Ag16 Al7 Ga8 La1 Se32 in P-4, tetragonal by HSEsol → ΔE<sub>f</sub> -0.7 eV per atom
Br3 Sb1 Sr3 in I4<sub>1</sub>32, cubic, selenium incorporated on the bromine sublattice by r2SCAN, against HSE06's band edges → deepest defect energy level (above the VBM or below the CBM, whichever is closer) 0.71 eV, energy of the defect's acceptor level (E<sub>VBM</sub> = 0) 0.71 eV, defect capture barrier E<sub>b</sub> (classical) 0.59 eV, acceptor-related emission peak energy 1.07 eV
H2 Li1 P3 in Pc, monoclinic by r²SCAN → volume 17 Å³ per atom
ordered Zr<sub>0.5</sub>Ti<sub>0.5</sub>N in P6<sub>3</sub>/mmc, hexagonal by r²SCAN → ΔE<sub>f</sub> -1.9 eV per atom